DFT results

* Sb-doped InGaZnO4 (R3m, 25% of Zn sites substituted, 3.1×10²¹ cm⁻³), crystal with Ga and Zn in separate layers, periodic array of neutral dopants, at the undoped r2SCAN lattice, site symmetry m, no spin-orbit coupling: TASK on r2SCAN geometries (remark: not checked against measurements; its carriers are neither clearly free nor bound; the valence band edge is ill-defined) doping shift ΔEv of the lowest-energy component of the split VB edge -0.902 eV, spectral weight in the lowest-energy level arising from valence band edge splitting 7 %, doping-induced shift of the second-lowest VBM-derived level -0.469 eV, SW of the 2nd-lowest VBM sublevel 49 %
* reactant complex of the gas-phase ligand exchange AlCl3 + Al(N(CH3)2)3 → Al(N(CH3)2)Cl2 + Al(N(CH3)2)2Cl, singlet: PBE0-D3(BJ)//ωB97X-D3(BJ) (remark: not checked against measurements) ΔH(298 K) relative to separated reactants -48.9 kJ/mol
* W(110) (clean surface), reaction Si(OH)(OtBu)3 → Si(OH)(OtBu)2* + OtBu* (Si(OH)(OtBu)3 = tris(tert-butoxy)(hydroxy)silane), 1.13 nm² cell: r2SCAN+rVV10 (remark: crowded by its periodic images) atoms-in-molecules (AIM) charge of the reacting W atom at the transition state 0.40 e, atoms-in-molecules (AIM) charge of the reacting Si atom at the transition state 2.16 e, atoms-in-molecules (AIM) charge of the reacting O atom at the transition state -1.28 e
* amorphous organosilicate dielectric (SiCOH) containing one -CH3 group per silicon atom (simulated as Si22C22O33H66), reaction Si-CH3 + HCl → Si-Cl + CH4 of one molecule with one Si-CH3 bond, at one 1.85 Å bond picked for a low product, with the attacked Si bonded to 2 O and 2 C, and the leaving C to 3 H and 1 Si at angles of 110°, 111° and 112° to the bond, at the transition state: r2SCAN+rVV10 (remark: the glass is a bond-switching model) ν_imag (rest of the glass frozen) 253 cm⁻¹, distance of the departing carbon atom from the attacked silicon atom 2.24 Å, d(Si–Cl) between the attacked atom and the Cl from the molecule 2.93 Å, Cl–H distance (Cl from the molecule, H the transferred atom) 1.87 Å, distance between the leaving-group carbon and the transferring hydrogen 1.21 Å
* gaseous Se(OH)(OMe)⁺, doublet, cation of: hydroxo(methoxo)selenium: ωB97X-D3(BJ) net Hirshfeld charge on the Se atom 0.73 e, Hirshfeld charge of the hydroxo ligand 0.09 e, methoxy group Hirshfeld charge q(OMe) 0.18 e, Hirshfeld atomic spin population of selenium 0.65, Hirshfeld spin population of the OH ligand 0.14, Hirshfeld spin population on the methoxo ligand 0.21
* gas-phase fragmentation of C2H5Br⁺ to Br⁺ and neutral C2H5, parent molecule: bromoethane: ωB97M-V//ωB97X-D3(BJ) (remark: not checked against measurements) ΔE of dissociation at 0 K 4.51 eV
* hydroxylated (101) face of α-cristobalite SiO2 with 4.9 OH nm⁻² present as single silanols, band of the bend of OH bonded to Hf (mixed with the torsion of OH bonded to Si; Hf-O stretch of OH bonded to Hf; one mode per cell) at the reacting site after the step Hf-O-H* + HfCl4 → Hf-O-HfCl3* + HCl (earlier: HfCl4 binds at O-H and loses Cl as HCl, then H2O replaces the grafted group's Cl with OH, releasing HCl (three times)), 1.6 nm² cell: DFT-PBEsol (remark: not checked against measurements; the product may have lower forms; rough, from few k-points) in-plane IR intensity per cell (x + y) 77 km/mol
* gaseous MoO2(acac)⁻, triplet, anion of: (acetylacetonato)dioxomolybdenum: ωB97X-D3(BJ) (remark: a ground state's spin is unsure) shortest distance from the central molybdenum atom to a ligand oxygen atom 1.715 Å, longest Mo–O distance from the central atom to a ligand 1.978 Å, smallest angle between two Mo–O bonds at the same Mo atom 90 degrees, widest angle at molybdenum between two Mo–O bonds 117 degrees
* Ru (P63/mmc), free-standing 0.64 nm thick (0001) film, 3 atomic layers, with 7.9 N atoms/nm² adsorbed in an ordered layer on the top face: PBEsol on rescaled r2SCAN geometries N(EF) per atom of the conductor 1.18 states/(eV atom)
* In in place of one Al atom in the top plane of the Al/Co-terminated CoAl(110) surface: BEEF-vdW on rescaled rev-vdW-DF2 geometries (remark: the same calculation in rev-vdW-DF2 missed its lab check on pure metals) In-on-Al defect formation energy E_f (chemical potentials: gas-phase InH3 − 3/2 H2 for In, elemental solid for Al) -1.51 eV, energy change on moving the impurity to this site from an equivalent site 4.1 Å below the surface -1.77 eV
* otherwise H-covered 4H-SiC(000-1) with bilayer steps, reaction SiHCl3(g) → SiHCl2* + Cl* (dissociative adsorption; SiHCl2 goes to the C atom and Cl to the Si atom) at an atom of a step's edge and a top atom bonded to it (bare Si and bare C), 2.62 nm² cell: rev-vdW-DF2//r2SCAN+rVV10 (remark: r2SCAN+rVV10 missed its lab check on barriers) ΔE‡ (from the adsorbed state) 0.01 eV, transition state energy with respect to the isolated reactants -0.44 eV, reverse barrier height Eb,rev 2.77 eV, energetic span δE, max(Ej − Ei) with state j after state i 0.01 eV
* SiH adlayer on the Si-terminated NbSi2 (10-12) facet, 1.53 nm² cell: r2SCAN+rVV10//rev-vdW-DF2 (remark: not checked against measurements) mean formation energy per adsorbate at 0.7 per nm², against SiH4(g) and H2(g) -0.78 eV, mean formation energy per adsorbate at 2.0 per nm², against SiH4(g) and H2(g) -0.83 eV, mean formation energy per adsorbate at 3.9 per nm², against SiH4(g) and H2(g) -0.80 eV, mean formation energy per adsorbate at 5.9 per nm², against SiH4(g) and H2(g) -0.69 eV, mean formation energy per adsorbate at 7.8 per nm², against SiH4(g) and H2(g) -0.58 eV, mean formation energy per adsorbate at 9.8 per nm², against SiH4(g) and H2(g) -0.47 eV
* monoclinic HfO2, B_i, charge 0, spin 1/2, about C1 symmetry, nucleus: Hf with 7 O at 2.10 to 2.21 Å and 1 B at 2.36 Å, 2.36 Å from the atom with the most spin: r2SCAN on HSE06 geometries (remark: hardly checked against measurements for such a metal; this charge is never the stable one; the orbital term is left out, and may be large; the isotropic part lacks core polarization) A_iso(¹⁷⁷Hf) -24.9 MHz, ¹⁷⁷Hf anisotropic hyperfine parameter b (A∥ = a + 2b) 8.13 MHz
* aqueous equilibrium [Cu(H2O)4]⁺ + S2O3²⁻ ⇌ [Cu(S2O3)(H2O)3]⁻ + H2O, ligand, in any protonation state: thiosulfate: ωB97M-V/SMD//B3LYP-D4 with 12 explicit outer waters plus a DLPNO-CCSD(T) correction found without them (remark: the same calculation in ωB97M-V/SMD missed its lab check; the method's mean absolute error on like measurements is 2.3 log units) binding constant expressed as log10 K at 25 °C 12.0
* dimerized Si(100) slab (2×1 reconstruction, one terminal H per dimer atom), gain peak (mostly the symmetric C-H stretch of CH2 bonded to C and Si) in the infrared difference spectrum (after less before, reacting groups only, field normal to the surface, 20 cm-1 line width) of the step Si-H* + Si(nPr)Cl3 → Si-Si(nPr)Cl2* + HCl, 1.2 nm² cell: r2SCAN+rVV10 (remark: the product may have lower forms) harm. freq. 2995 cm⁻¹
* gaseous Co(NMe2)2, name: bis(dimethylamido)cobalt: binary-encounter-Bethe (BEB) theory on Hartree-Fock orbitals with an ωB97M-V threshold (remark: not checked against measurements; its ionization threshold is unsure; Hartree-Fock's electronic state may differ from DFT's) total electron impact ionisation cross-section at 8 eV 0.108 Å², total electron impact ionisation cross-section at 10 eV 0.593 Å², total electron impact ionisation cross-section at 12 eV 1.29 Å², total electron impact ionisation cross-section at 15 eV 2.81 Å², total electron impact ionisation cross-section at 20 eV 6.50 Å², total electron impact ionisation cross-section at 30 eV 12.2 Å²
* dissociative electron attachment to gas-phase C2F2 yielding CF⁻ + CF, parent molecule: difluoroacetylene: PBE0-D3(BJ)//ωB97X-D3(BJ) (remark: not checked against measurements) 0 K thermochemical threshold energy 4.50 eV
* [Au(C3H3O4)(OH)]⁻ anion in water, linear, singlet, ligand bound by 1 carboxyl O, protonated at carboxyl O; ligand, in any protonation state: malonate: ωB97M-V/SMD//B3LYP-D4 with no outer waters Au–O(carboxy) WBI 0.31, Au-OH bond order (Wiberg) 0.46
* substitutional nitrogen impurity (N_O) in low-density (5.24 g cm⁻³) amorphous InGaZnO4, at an O site originally bonded to Ga at 1.83 Å, Zn at 1.98 Å, In at 2.05 Å: HSE06 (relaxed in HSE06) (remark: a learned potential made the glass; not checked against measurements, and a related check on crystals missed; one site in one model) effective electron–electron correlation energy U 0.96 eV
* WSi2 (I4/mmm), free-standing [110] NW (diameter 0.58 nm), 9 atoms per repeat, as W3Si6: RPBE on rescaled r2SCAN geometries (remark: not checked against measurements; partly reconstructed from the ideal cut) per-atom excess energy E_exc vs. bulk (0 K) 1.122 eV atom⁻¹, excess energy normalized by the nominal surface area at 0 K 1.91 J/m2
* O(Hf)2 dangling-bond defect near the a-HfO2/ML-WS2 interface, 1.2 Å into the amorphous HfO2 from interface 1: HISS (remark: one site in one model; shallow levels aren't counted) stable charge state across the band gap of monolayer WS2 -1 e
* HfAl (Cmcm), Hf_Al-V_Al pair: DFT (r2SCAN) (remark: this method missed its lab check on diffusion in compounds; uses lower magnetic states in which it wasn't relaxed) E_f,eff (300 °C, stoichiometric composition) 3.38 eV
* Pd/Si-terminated Fe2P-type Pd2Si(0001) roughened by a half-monolayer strip of its own atoms between two straight steps, cut with its top layer 1.75 Å above the next (Pd/Si) layer, termination variant 1, steps about 11.2 Å apart, 145 Å² surface cell: r2SCAN + Boltzmann transport (remark: this method missed its lab check on pure metals) drift-momentum loss fraction 1 − p on electron scattering (specular = 0) 0.583, thickness-normalized surface resistivity contribution, Δρ·t per surface, thick film, current-direction average 29.07 μΩ cm nm, thick-film resistivity increase times thickness per surface for current along [11-20], parallel to the steps 19.56 μΩ cm nm, per-surface coefficient of the 1/thickness term in thick-film resistivity along [1-100], across the steps 38.32 μΩ cm nm
* the aqueous cleavage of the Ge-N bond of Ge(OH)3-NHGe(OH)3 (a cluster model of the oxidised surface of a nitride of Ge) by H2O2 (keeping its O-O bond), 3 further explicit waters, etchant at 1 mol/L, associative path: ωB97M-V/SMD//B3LYP-D4 (remark: this method missed its lab check) ΔEel(separated reactants → reactant complex) -63.6 kJ/mol, electronic energy ΔE of transition state 1 (hydrogen transfer and Ge–O bond formation) referenced to the free reactants -22.2 kJ/mol, electronic energy of intermediate 1 (adduct) referenced to the infinitely separated reactants -21.9 kJ/mol, electronic energy of the second transition state (hydrogen transfer) with respect to the isolated reactants -6.0 kJ/mol, INT2 (adduct) electronic energy relative to infinitely separated reactants -67.3 kJ/mol, ΔE(TS3, Ge–N cleavage) relative to isolated reactants -40.7 kJ/mol
* NbReSi (Ima2), r2SCAN structure, axes c < a < b: r2SCAN with spin–orbit coupling + Boltzmann transport with a constant mean free path (remark: not checked against measurements) three-axis average of the transverse orbital MR at a field-mean free path product of 100 T nm 2.6 %, three-axis average of the transverse orbital MR at a field-mean free path product of 1000 T nm 66 %, longitudinal orbital magnetoresistance Δρ/ρ at Bℓ = 100 T nm, averaged over three axes 0.88 %, longitudinal orbital magnetoresistance Δρ/ρ at Bℓ = 1000 T nm, averaged over three axes 17 %
* free-standing wurtzite (P6_3mc) AlN(0001) slab with 10 cation layers, 2×2 cell, with 3 × (F⁻ added on the positive face and H⁺ added on the negative face) per 33 Å² cell: one-shot HSE06 on r2SCAN+rVV10 orbitals and geometries (remark: not checked against measurements) surface formation energy (mean of both faces, relative to the crystal and free HF at 0 K) -0.01 J/m2, 0 K formation energy E_form relative to wurtzite bulk (P63mc) and HF(g) -1.5 meV per cation
* gaseous SiCl3(Me-amd)⁺, doublet, cation of: trichloro(N,N'-dimethylacetamidinato)silane: ωB97X-D3(BJ) shortest distance from the central silicon atom to a ligand chlorine atom 2.022 Å, longest Si–Cl distance from the central atom to a ligand 2.043 Å, shortest distance from the central silicon atom to a ligand nitrogen atom 1.892 Å, longest Si–N distance from the central atom to a ligand 2.146 Å, smallest angle between two Si–Cl bonds at the same Si atom 103 degrees, widest angle at silicon between two Si–Cl bonds 119 degrees
* gas-phase dissociative electron attachment e⁻ + GaCpMe2 → GaMe2⁻ + Cp: r2SCAN-D4//ωB97X-D3(BJ) (remark: not checked against measurements) 0 K thermochemical threshold energy 1.94 eV
* YRh2Si2 (I4/mmm): DFT (r2SCAN) (remark: not checked against measurements) Fermi surface area (both spin channels included) 19.6 Å⁻², vF (Fermi-surface average) 5.95 ×10⁵ m/s, electronic density of states at the Fermi energy, N(EF) 0.454 states/(eV atom)
* freestanding rutile-type GeO2 (P42/mnm) nanosheet with (110) faces and a thickness of 4 cation layers, 2×1 cell, with 2 × (O replaced by 2 F) on each face per 36 Å² cell: one-shot HSE06 on r2SCAN+rVV10 orbitals and geometries (remark: not checked against measurements; the k-mesh can miss a band edge) χ (bulk CBM, two-surface average) 6.89 eV
* Pd2B (Pnnm), r2SCAN structure, axes c < a < b: LAK Sharvin conductance per unit area through the (111) plane 0.547 ×10¹⁵ S/m²
* reaction 2 Co(acac)3(g) + 9 Al(CH3)3(g) → Co2Al9(s) + 1/2 CH3CHCH2(g) + 27/2 C2H4(g) + 12 CO(g) + 33/2 CH4(g), acac: acetylacetonate: rev-vdW-DF2 (remark: this method missed its lab check, putting depositions too far uphill) ΔE_elec of reaction 12.52 eV, ΔrG at 200 °C, pi = 1 bar for every gas -8.68 eV, ΔrG at 300 °C, pi = 1 bar for every gas -12.75 eV, ΔrG at 400 °C, pi = 1 bar for every gas -16.73 eV